First-principles data

Task: estimate the r2SCAN+D3(BJ) result for Sb substituting for Si in Ge3Si3N8 (P-6) (1 in 6) (remark: doubtful).
Answer: net magnetic moment of the simulation cell (spin only) 0.500 μ_B and largest single-site spin moment (m_max) 0.088 μ_B

Q: What does PBE+D3(BJ) give for an antimony-on-tellurium substitution (Sb_Te) in ordered In0.75Ga0.25Te0.25Se0.75 (P3m1) (1 out of 4) (remark: doubtful: the moment doesn't fit the electron count, so bands are partly filled on this k-mesh)?
A: The net magnetic moment of the simulation cell (spin only) is 0.572 μ_B and the largest single-site spin moment (m_max) is 0.118 μ_B.

Task: estimate the r2SCAN+D3(BJ) result for Sb substituting for Se in trigonal Se (P3221) (1 in 27) (remark: doubtful).
Answer: net magnetic moment of the simulation cell (spin only) 0.185 μ_B and largest single-site spin moment (m_max) 0.032 μ_B

Task: estimate the DFT-LDA result for a thallium-on-cadmium substitution (Tl_Cd) (next to 3 S and 1 Te) in ordered Cd0.5Mg0.25Zn0.25S0.75Te0.25 (Pm) (1 out of 8) (remark: doubtful: the moment doesn't fit the electron count, so bands are partly filled on this k-mesh).
Answer: net magnetic moment of the simulation cell (spin only) 0.801 μ_B and largest single-site spin moment (m_max) 0.185 μ_B

Task: estimate the mBJ result for an iron-on-aluminum substitution (Fe_Al) in ordered Sc0.5Al0.5N (Cm) (+1.5% equibiaxial strain in (10-10) ∥ cubic {211}, replacing 1 in every 9).
Answer: net magnetic moment of the simulation cell (spin only) 5 μ_B and largest single-site spin moment (m_max) 3.842 μ_B

Task: estimate the r2SCAN meta-GGA result for a lead-on-gallium substitution (Pb_Ga) in Ga2S2Te (I41md) (1 out of 12).
Answer: net magnetic moment of the simulation cell (spin only) 1 μ_B and largest single-site spin moment (m_max) 0.276 μ_B

Task: estimate the r2SCAN+rVV10 result for a neutral molybdenum interstitial (Mo_i) in ordered W0.5Mo0.5O2 (P-6m2) (calculated in a cell of 24 atoms) (remark: doubtful: the moment doesn't fit the electron count, so bands are partly filled on this k-mesh).
Answer: net magnetic moment of the simulation cell (spin only) 1 μ_B and largest single-site spin moment (m_max) 1.672 μ_B

Task: estimate the DFT (PBEsol) result for Cd substituting for Al (site 2 of 2) in InGa3Al2N6 (P3m1) (1 in 6) (remark: doubtful).
Answer: net magnetic moment of the simulation cell (spin only) 0.439 μ_B and largest single-site spin moment (m_max) 0.096 μ_B

Q: What does DFT (PBEsol) give for Au substituting for Cd in CsCdBr3 (P63/mmc) (1 in 6)?
A: The net magnetic moment of the simulation cell (spin only) is 1 μ_B and the largest single-site spin moment (m_max) is 0.351 μ_B.

Task: estimate the SCAN result for a neutral aluminum vacancy (V_Al) (next to 4 P) in ordered AlP0.75As0.25 (Amm2) (32-atom simulation cell, -1.2% equibiaxial strain parallel to (001)) (remark: doubtful: the moment doesn't fit the electron count, so bands are partly filled on this k-mesh).
Answer: net magnetic moment of the simulation cell (spin only) 1.889 μ_B and largest single-site spin moment (m_max) 0.238 μ_B

Task: estimate the DFT-LDA result for a neutral hydrogen interstitial defect (H_i) in TiSn3O8 (Cmmm) (calculated in a cell of 24 atoms) (remark: doubtful).
Answer: net magnetic moment of the simulation cell (spin only) 0.197 μ_B and largest single-site spin moment (m_max) 0.072 μ_B

Task: estimate the PBE+rVV10L+U result for a rhenium-on-molybdenum substitution (Re_Mo) in ordered W0.5Mo0.5Se2 (P-6m2) (1 out of 4) (remark: doubtful).
Answer: net magnetic moment of the simulation cell (spin only) 0.139 μ_B and largest single-site spin moment (m_max) 0.050 μ_B

Q: What does DFT (PBE) give for a neutral phosphorus vacancy (V_P) in ordered AlAs0.75P0.25 (P-43m) (calculated in a cell of 32 atoms) (remark: doubtful: the moment doesn't fit the electron count, so bands are partly filled on this k-mesh)?
A: The net magnetic moment of the simulation cell (spin only) is 0.830 μ_B and the largest single-site spin moment (m_max) is 0.037 μ_B.

Task: estimate the r2SCAN meta-GGA result for a neutral iron vacancy (V_Fe) in Sr2FeH6 (Fm-3m) (calculated in a cell of 36 atoms).
Answer: net magnetic moment of the simulation cell (spin only) 2 μ_B and largest single-site spin moment (m_max) 0.774 μ_B

Q: What does r2SCAN meta-GGA give for a neutral Cd vacancy in CdZn5O6 (P3m1) (48-atom cell) (remark: doubtful: the moment doesn't fit the electron count, so bands are partly filled on this k-mesh)?
A: The net magnetic moment of the simulation cell (spin only) is 1.627 μ_B and the largest single-site spin moment (m_max) is 0.500 μ_B.

Task: estimate the r2SCAN+D3(BJ) result for a neutral hafnium-on-titanium antisite defect (Hf_Ti) (site 2 of 2) in HfTi2VO8 (Pm) (calculated in a cell of 24 atoms).
Answer: net magnetic moment of the simulation cell (spin only) 2 μ_B and largest single-site spin moment (m_max) 0.794 μ_B